Calculated properties

## tetragonal V4TiZr (I-4m2)
DFT-r2SCAN results
calculated Eg: 0.0 eV

## Li4Cr3Sn5O16 (Cm)
r2SCAN+U results
calculated Eg: 0.0 eV

## triclinic C17H14N4OS (P-1)
DFT-HSE06 results
calculated Eg: 3.5 eV

## triclinic LiTl2CmCl6 (P-1)
r2SCAN+rVV10 results
calculated Eg: 4.0 eV

## LaAu2InGe (P4/nmm)
DFT-HSE06 results
calculated Eg: 0.0 eV

## monoclinic Sn2PtCa (P2_1/m)
DFT-r2SCAN results
calculated Eg: 0.0 eV

## monoclinic NpCsBr6 (C2/c)
DFT-HSE06 results
calculated Eg: 1.8 eV

## trigonal BiAu8Ca3 (P3m1)
DFT-r2SCAN results
calculated Eg: 0.0 eV

## rhombohedral Al2Ag4MgLa (R-3m)
DFT-r2SCAN results
calculated Eg: 0.0 eV

## monoclinic RhTlF5 (C2/c)
DFT-HSE06 results
calculated Eg: 1.7 eV

## Ca2Cu4AuAs3 (P-4m2)
DFT-HSE06 results
calculated Eg: 0.0 eV

## hexagonal MoW2S6 (P-6m2)
DFT-HSE06 results
calculated Eg: 1.4 eV

## monoclinic VTiSe4 (P2/m)
DFT-HSE06 results
calculated Eg: 0.0 eV

## AgS2O7 (P-1)
DFT-HSE06 results
calculated Eg: 2.0 eV

## monoclinic Nb10CaO18 (Pc)
DFT-HSE06 results
calculated Eg: 0.9 eV

## triclinic UNi2K2Se4 (P-1)
DFT-HSE06 results
calculated Eg: 1.7 eV

## rhombohedral ScGdO2 (R-3m)
DFT-r2SCAN results
calculated Eg: 0.5 eV

## monoclinic Hf2ON2 (C2/m)
DFT-HSE06 results
calculated Eg: 3.1 eV

## C22H12N2O2S (P-1)
DFT-HSE06 results
calculated Eg: 1.6 eV

## Li2Pd3Al (P-3m1)
DFT-r2SCAN results
calculated Eg: 0.0 eV

## rhombohedral InS (R-3m)
DFT-r2SCAN results
calculated Eg: 0.4 eV
expt.: InS (orthorhombic, Pnnm): band gap = 1.9 eV

## monoclinic PuRbGeTe3 (P2_1/m)
DFT-HSE06 results
calculated Eg: 1.1 eV

## tetragonal AgMg3Y4 (P4/mmm)
DFT-r2SCAN results
calculated Eg: 0.0 eV

## tetragonal AgRu2Hf3 (P4/mmm)
DFT-r2SCAN results
calculated Eg: 0.0 eV

## Rb2ZnCl2F2 (I4/mmm)
DFT-r2SCAN results
calculated Eg: 4.8 eV

## C6H2Br2ClF (P21/c)
DFT-HSE06 results
calculated Eg: 4.7 eV

## orthorhombic ZrInCuTeSe2 (Cmcm)
DFT-HSE06 results
calculated Eg: 0.3 eV

## monoclinic PtBa4O (C2/c)
r2SCAN+rVV10 results
calculated Eg: 0.0 eV

## Eu3SbN (Pm-3m)
DFT-HSE06 results
calculated Eg: 0.0 eV

## tetragonal In5RhHo (P4/mmm)
DFT-r2SCAN results
remark: 4f levels left out
calculated Eg: 0.0 eV

## tetragonal Ir9Rh2Co (P4/mmm)
DFT-HSE06 results
calculated Eg: 0.0 eV

## triclinic C13H14F2N6O2 (P-1)
DFT-HSE06 results
calculated Eg: 5.3 eV